Simulation summary

PBEsol on HSE06 geometries predicts that an O vacancy (charge 0; 5.2 Å into the amorphous SiO2 from the interface; nearest its centre are Si at 1.3 Å, Si at 1.4 Å and O at 2.2 Å) in a stack of SiO2-on-Si3N4 structure (remark: atoms' shifts narrowly missed their lab check; one small model of the interface) has a change in initial-state Si 2p binding energy caused by the defect at one atom 1.3 Å from its centre of -0.06 eV, a change in initial-state Si 2p binding energy caused by the defect at one atom 1.4 Å from its centre of -0.12 eV, a change in initial-state O 1s binding energy caused by the defect at one atom 2.2 Å from its centre of 0.13 eV, a change in initial-state O 1s binding energy caused by the defect at one atom 2.3 Å from its centre of 0.05 eV, a defect-induced O 1s BE shift without final-state effects (mean of 2 atoms 2.4 Å from the defect center) of 0.09 eV and a change in initial-state O 1s binding energy caused by the defect at one atom 2.6 Å from its centre of 0.03 eV.